Calculated properties

Within DFT-r2SCAN, TiZn13 (space group C2/m, monoclinic) is found to have a spectral width of the hyperbolic regime of 0.00 eV and an average imaginary part of the interband relative permittivity (800–2500 nm) of 66.
AgIn3Zn (space group P2_1/m, monoclinic) was studied in DFT-r2SCAN, where its spectral width of the hyperbolic regime equals 0.00 eV and its average imaginary part of the interband relative permittivity (800–2500 nm) equals 74.
Within DFT-r2SCAN, GaNi2 (space group P-3m1, trigonal) is found to have a spectral width of the hyperbolic regime of 0.00 eV and an average imaginary part of the interband relative permittivity (800–2500 nm) of 38.
YZr5 (space group Amm2, orthorhombic) was studied in DFT-r2SCAN, where its spectral width of the hyperbolic regime equals 0.00 eV and its average imaginary part of the interband relative permittivity (800–2500 nm) equals 47.
Within r2SCAN+rVV10, LaPdSr (space group Cmcm, orthorhombic) is found to have a spectral width of the hyperbolic regime of 0.00 eV and an average imaginary part of the interband relative permittivity (800–2500 nm) of 25.
Within DFT-r2SCAN, Ni2YZn10 (space group Fmmm, orthorhombic) is found to have a spectral width of the hyperbolic regime of 0.00 eV and an average imaginary part of the interband relative permittivity (800–2500 nm) of 50.
Zr2AuAl (space group I4/mmm) was studied in DFT-r2SCAN, where its spectral width of the hyperbolic regime equals 0.00 eV and its average imaginary part of the interband relative permittivity (800–2500 nm) equals 27.
Within DFT-r2SCAN, MoP2Ti2 (space group P4/mbm, tetragonal) is found to have a spectral width of the hyperbolic regime of 0.00 eV and an average imaginary part of the interband relative permittivity (800–2500 nm) of 48.
In2LaMg (space group P4/mmm, tetragonal) was studied in DFT-r2SCAN, where its spectral width of the hyperbolic regime equals 0.00 eV and its average imaginary part of the interband relative permittivity (800–2500 nm) equals 35.
Ca2Pd2Sn (space group Immm, orthorhombic) was studied in DFT-r2SCAN, where its spectral width of the hyperbolic regime equals 0.33 eV and its average imaginary part of the interband relative permittivity (800–2500 nm) equals 27.
AlCs2O12U3 (space group R-3m, rhombohedral) was studied in DFT-r2SCAN, where its spectral width of the hyperbolic regime equals 0.00 eV and its average imaginary part of the interband relative permittivity (800–2500 nm) equals 1.4.
Within DFT-r2SCAN, WRh2Zn (space group P4/mmm) is found to have a spectral width of the hyperbolic regime of 0.00 eV and an average imaginary part of the interband relative permittivity (800–2500 nm) of 28.
AlPdPtY (space group P-6m2, hexagonal) was studied in DFT-r2SCAN, where its spectral width of the hyperbolic regime equals 0.00 eV and its average imaginary part of the interband relative permittivity (800–2500 nm) equals 38.
Co6FeGa (space group P-6m2, hexagonal) was studied in DFT-r2SCAN, where its spectral width of the hyperbolic regime equals 0.00 eV and its average imaginary part of the interband relative permittivity (800–2500 nm) equals 52.
BRh3SiY (space group P-6m2, hexagonal) was studied in DFT-r2SCAN, where its spectral width of the hyperbolic regime equals 0.00 eV and its average imaginary part of the interband relative permittivity (800–2500 nm) equals 30.
Within DFT-r2SCAN, Au2In6Sr (space group P4/mmm, tetragonal) is found to have a spectral width of the hyperbolic regime of 0.00 eV and an average imaginary part of the interband relative permittivity (800–2500 nm) of 69.
AlGa2In (space group Pmmm, orthorhombic) was studied in DFT-r2SCAN, where its spectral width of the hyperbolic regime equals 0.00 eV and its average imaginary part of the interband relative permittivity (800–2500 nm) equals 94.
Within DFT-r2SCAN, LaMg3Pd2 (space group P6/mmm, hexagonal) is found to have a spectral width of the hyperbolic regime of 0.00 eV and an average imaginary part of the interband relative permittivity (800–2500 nm) of 41.
Within DFT-r2SCAN, MgPt3Sc2 (space group P4/mmm, tetragonal) is found to have a spectral width of the hyperbolic regime of 0.00 eV and an average imaginary part of the interband relative permittivity (800–2500 nm) of 18.
Within DFT-r2SCAN, IrMg3Pt2Y3 (space group P-62m, hexagonal) is found to have a spectral width of the hyperbolic regime of 0.00 eV and an average imaginary part of the interband relative permittivity (800–2500 nm) of 38.
Within DFT-r2SCAN, La2Pt5Si (space group Imm2, orthorhombic) is found to have a spectral width of the hyperbolic regime of 0.20 eV and an average imaginary part of the interband relative permittivity (800–2500 nm) of 34.
Cu3Zn4Ga (space group Pmma) was studied in DFT-r2SCAN, where its spectral width of the hyperbolic regime equals 0.00 eV and its average imaginary part of the interband relative permittivity (800–2500 nm) equals 36.
Within DFT-r2SCAN, Cu5Ga3Y2 (space group Ibam, orthorhombic) is found to have a spectral width of the hyperbolic regime of 0.00 eV and an average imaginary part of the interband relative permittivity (800–2500 nm) of 43.
Mg11RhY (space group C2/m, monoclinic) was studied in DFT-r2SCAN, where its spectral width of the hyperbolic regime equals 0.00 eV and its average imaginary part of the interband relative permittivity (800–2500 nm) equals 46.
InMg3Zn2 (space group Cmmm, orthorhombic) was studied in DFT-r2SCAN, where its spectral width of the hyperbolic regime equals 0.00 eV and its average imaginary part of the interband relative permittivity (800–2500 nm) equals 44.
CaPdY2 (space group P4/mmm, tetragonal) was studied in DFT-r2SCAN, where its spectral width of the hyperbolic regime equals 0.00 eV and its average imaginary part of the interband relative permittivity (800–2500 nm) equals 25.
Within DFT-r2SCAN, Al2CaGa2Mg (space group P-3m1, trigonal) is found to have a spectral width of the hyperbolic regime of 0.00 eV and an average imaginary part of the interband relative permittivity (800–2500 nm) of 25.
Within DFT-r2SCAN, Sr2Au3 (space group Immm) is found to have a spectral width of the hyperbolic regime of 0.00 eV and an average imaginary part of the interband relative permittivity (800–2500 nm) of 23.
Within DFT-r2SCAN, Al3AuSc2 (space group R-3m, rhombohedral) is found to have a spectral width of the hyperbolic regime of 0.00 eV and an average imaginary part of the interband relative permittivity (800–2500 nm) of 30.
La6Zn5Ge (space group Cmmm) was studied in DFT-r2SCAN, where its spectral width of the hyperbolic regime equals 0.00 eV and its average imaginary part of the interband relative permittivity (800–2500 nm) equals 38.
As2La3S (space group Immm, orthorhombic) was studied in r2SCAN+rVV10, where its spectral width of the hyperbolic regime equals 0.00 eV and its average imaginary part of the interband relative permittivity (800–2500 nm) equals 0.40.
Within DFT-r2SCAN, LaSbO (space group I4/mmm) is found to have a spectral width of the hyperbolic regime of 1.85 eV and an average imaginary part of the interband relative permittivity (800–2500 nm) of 7.0.